Q: What does r²SCAN give for NdCr2Si2 in I4/mmm?
A: The field gradient Vzz (Cr) is 1.32 ×10²¹ V/m², the field gradient's asymmetry (Cr) is 0.00, the quadrupole coupling size (Cr) is 4.79 MHz, the highest NQR line (Cr) is 2.40 MHz, the field gradient Vzz (Si) is 2.46 ×10²¹ V/m² and the field gradient's asymmetry (Si) is 0.00.

Task: estimate the r²SCAN result for Sr5Au3 in I4/mcm.
Answer: mean Bader basin volume (Sr) 24.4 Å³ and mean Bader basin volume (Au) 46.8 Å³